crystal & symmetry & theory & result \\
\hline
GaNbF6 & R-3, No. 148 & r²SCAN+rVV10 & density 4.01 g/cm³; energy above competing phases 82 meV/atom; cohesive energy 4.85 eV/atom \\
K2WSe4 & Pnma, No. 62 & r²SCAN+rVV10 & density 4.45 g/cm³; energy above competing phases -48 meV/atom; cohesive energy 3.95 eV/atom \\
K7AuC58 & P2/m, No. 10 & r²SCAN & density 2.24 g/cm³; energy above competing phases 31 meV/atom; cohesive energy 6.86 eV/atom; states at Fermi level 0.22 per eV per atom \\
NH3F & R-3m & r²SCAN+D3 & density 1.52 g/cm³; energy above competing phases 128 meV/atom \\
Y2S & P4/nmm & r²SCAN & density 4.51 g/cm³; cohesive energy 5.23 eV/atom \\
TaRh3H & Pm-3m, No. 221 & r²SCAN & density 13.56 g/cm³; energy above competing phases 16 meV/atom; states at Fermi level 0.57 per eV per atom \\
Pb3SnSiS7 & P63, No. 173 & r²SCAN & density 5.52 g/cm³; energy above competing phases 29 meV/atom; cohesive energy 3.74 eV/atom \\
In2Se2S & I41md, No. 109 & r²SCAN & density 4.09 g/cm³; energy above competing phases 53 meV/atom; cohesive energy 3.23 eV/atom \\
BiTe2 & P4/nmm, No. 129 & r²SCAN+rVV10 & density 8.23 g/cm³; energy above competing phases 147 meV/atom; cohesive energy 2.59 eV/atom; states at Fermi level 0.55 per eV per atom \\
RbBa2Nb3O10 & P4/mmm, No. 123 & r²SCAN & density 5.39 g/cm³; energy above competing phases 0 meV/atom; cohesive energy 6.33 eV/atom \\
Mg2Ni3P & R-3m & r²SCAN & density 5.61 g/cm³; energy above competing phases -44 meV/atom; cohesive energy 3.94 eV/atom; states at Fermi level 0.53 per eV per atom \\
CaIn2O4 & R-3m, No. 166 & r²SCAN & density 5.35 g/cm³; energy above competing phases 124 meV/atom; cohesive energy 4.75 eV/atom \\
LuNiPb & F-43m, No. 216 & r²SCAN & density 11.32 g/cm³; energy above competing phases -10 meV/atom; cohesive energy 4.38 eV/atom; states at Fermi level 1.02 per eV per atom \\
NiZrN & P4/nmm, No. 129 & r²SCAN & density 7.61 g/cm³; energy above competing phases 87 meV/atom; cohesive energy 6.26 eV/atom; states at Fermi level 0.52 per eV per atom \\
WMo2Te6 & R3m, No. 160 & optB88-vdW & density 8.01 g/cm³ \\
Y3GaC & Pm-3m, No. 221 & r²SCAN & density 5.06 g/cm³; energy above competing phases 8 meV/atom; cohesive energy 5.17 eV/atom; states at Fermi level 0.07 per eV per atom \\